{"compound": "CH2C(C)O on Ru(10-11)", "method": "optB88-vdW//rev-vdW-DF2", "remark": "the same calculation in rev-vdW-DF2 missed its lab check", "E_form (ref. CH4(g), H2O(g), H2(g)) [eV]": 2.61}